Relaxed structures from a DFT study of the reaction Ru(acac)2(CO)2* + O* → Ru(acac)2(CO)* + CO2* on Ru(10-15) precovered with 5.9 O per nm²

They can include metastable forms and reference structures, such as a clean host or a free molecule. Learned potentials proposed many of the starting structures, and made any amorphous part.

A slab (O10Ru100), relaxed in rev-vdW-DF2 with the first 50 atoms held:
110
Lattice="14.2115 0 0 -6.4626 11.9131 0 0 0 27.5" pbc="T T F"
Ru 7.378 0.919 6
Ru 6.086 3.301 6
Ru 4.793 5.684 6
Ru 3.501 8.067 6
Ru 2.208 10.449 6
Ru 0.273 0.148 6.134
Ru -1.02 2.53 6.134
Ru -2.312 4.913 6.134
Ru -3.605 7.296 6.134
Ru -4.897 9.678 6.134
Ru 4.793 1.058 6.803
Ru 3.501 3.441 6.803
Ru 2.208 5.824 6.803
Ru 0.916 8.206 6.803
Ru -0.377 10.589 6.803
Ru 11.899 0.287 6.937
Ru 10.607 2.67 6.937
Ru 9.314 5.053 6.937
Ru 8.022 7.435 6.937
Ru 6.729 9.818 6.937
Ru 2.208 1.198 7.607
Ru 0.916 3.581 7.607
Ru -0.377 5.963 7.607
Ru -1.669 8.346 7.607
Ru -2.962 10.729 7.607
Ru 9.314 0.427 7.741
Ru 8.022 2.81 7.741
Ru 6.729 5.192 7.741
Ru 5.437 7.575 7.741
Ru 4.144 9.957 7.741
Ru -0.377 1.338 8.41
Ru -1.669 3.72 8.41
Ru -2.962 6.103 8.41
Ru -4.254 8.485 8.41
Ru -5.547 10.868 8.41
Ru 6.729 0.567 8.544
Ru 5.437 2.949 8.544
Ru 4.144 5.332 8.544
Ru 2.852 7.714 8.544
Ru 1.559 10.097 8.544
Ru 11.25 1.477 9.214
Ru 9.957 3.86 9.214
Ru 8.665 6.242 9.214
Ru 7.372 8.625 9.214
Ru 6.08 11.008 9.214
Ru 4.144 0.706 9.348
Ru 2.852 3.089 9.348
Ru 1.559 5.471 9.348
Ru 0.267 7.854 9.348
Ru -1.026 10.237 9.348
Ru 8.649 1.61 9.996
Ru 7.373 4.014 10.04
Ru 6.085 6.366 10.024
Ru 4.787 8.763 10.009
Ru 3.494 11.157 10.027
Ru 1.571 0.833 10.114
Ru 0.269 3.241 10.131
Ru -1.018 5.599 10.139
Ru -2.317 7.999 10.109
Ru -3.618 10.379 10.124
Ru 6.111 1.762 10.796
Ru 4.803 4.156 10.809
Ru 3.493 6.521 10.787
Ru 2.202 8.911 10.809
Ru 0.884 11.273 10.759
Ru 11.866 3.346 10.905
Ru 9.276 8.114 10.931
Ru 7.972 10.506 10.903
Ru 13.171 0.992 10.962
Ru 10.553 5.727 10.967
Ru 3.459 1.862 11.613
Ru 2.168 4.266 11.642
Ru 0.852 6.628 11.592
Ru -1.701 11.38 11.626
Ru 10.637 1.166 11.701
Ru 6.741 8.29 11.697
Ru -0.404 9.04 11.658
Ru 9.368 3.496 11.795
Ru 8.024 5.936 11.787
Ru 5.431 10.619 11.799
Ru 0.972 1.993 12.294
Ru -1.697 6.853 12.296
Ru -2.994 9.148 12.316
Ru -4.33 11.516 12.345
Ru -0.39 4.405 12.386
Ru 8.008 1.222 12.54
Ru 4.186 8.474 12.478
Ru 2.809 10.751 12.59
Ru 5.346 6.144 12.686
Ru 6.739 3.536 12.783
Ru 5.391 1.422 13.212
Ru 11.243 4.683 13.226
Ru 8.731 9.305 13.179
Ru 0.344 10.991 13.198
Ru 7.442 11.737 13.164
Ru 12.561 2.038 13.294
Ru 4.204 3.881 13.319
Ru 2.888 6.093 13.278
Ru 10.061 6.93 13.31
Ru 1.507 8.586 13.291
O 7.095 5.45 13.449
O 8.528 2.875 13.521
O 4.454 10.195 13.552
O -1.327 3.804 14.029
O 5.636 2.932 14.425
O 4.452 5.572 14.416
O 12.871 0.632 14.53
O 1.878 7.276 14.501
O 9.11 8.195 14.564
O 10.563 5.669 14.674
